Computed values

Crystal & Symmetry & Case & Method & Theoretical direct band gap [eV] \\
\hline
K$_{2}$ScH$_{5}$ & P4/mmm, no. 123 & on the lattice of K2AlH5 & PBEsol & 1.687 \\